Simulation summary

crystal  space group  theory  remark  result  lab value
ordered Rb0.5Na0.5Br  No. 166  DD-RSH-CAM with spin-orbit coupling  -  calculated band gap 7.27 eV  -
YFeCo  No. 74  r²SCAN, from the Fermi surface  -  mean plasma frequency 3.44 eV  -
C49 TiSi2  Cmcm  r²SCAN  -  density 4.07 g/cm³; energy above competing phases -16 meV/atom; cohesive energy 5.22 eV/atom; states at Fermi level 0.24 per eV per atom  density 3.85 g/cm³ (C49, X-ray)
ordered TlI0.5Br0.5  No. 51  r²SCAN+rVV10  or more  hole mass in the heaviest direction 50 mₑ  -
CaCuSi  P63/mmc  r²SCAN+rVV10  -  least plasma energy over polarisations 2.34 eV; share of sunlight that a flat surface absorbs 39 %; plasmonic quality −ε1/ε2 at 633 nm 0.70; reflectance at 633 nm 61 %  -
trilithium hexafluoroaluminate (Li3AlF6)  No. 5  GGA-PBEsol  -  density 2.77 g/cm³  -
silver(I) iodide (AgI)  No. 194  r²SCAN  -  electronic permittivity 6.50  AgI (zincblende, F-43m): electronic permittivity 4.9
BaLa3Bi4  Pm-3m  GGA-PBEsol  -  logarithmic mean energy of the phonons that couple, with spin-orbit coupling 8.9 meV; product of λ and the phonons' mean square energy, with spin-orbit coupling 33 meV²  -
Mg6RhAl2  No. 189  r²SCAN, from the optical spectrum  -  plasma energy of the free electrons 5.15 eV  -
HoCu3S3  No. 148  r²SCAN+rVV10  -  volume 17.0 Å³/atom  -
tetragonal niobyl phosphate  -  r²SCAN  -  density 4.00 g/cm³; cohesive energy 6.12 eV/atom  -
ScOAt  Pmmn  r²SCAN+D4  -  volume 24.3 Å³/atom  -
CaHg2Pt3O6  No. 164  r²SCAN+rVV10  -  density 10.66 g/cm³; energy above competing phases 19 meV/atom; cohesive energy 4.32 eV/atom; states at Fermi level 0.02 per eV per atom  -
Na3H(OH)2  No. 8  r²SCAN, of the electrons alone, at long wavelengths  -  refractive index 1.567; birefringence 0.046  -
(H3O)2SnCl6  No. 150  r²SCAN+rVV10  -  magnetic moment 0.00 μB/atom  -
Cs3K2ThP3  No. 12  HSE  -  calculated least direct gap 1.89 eV  -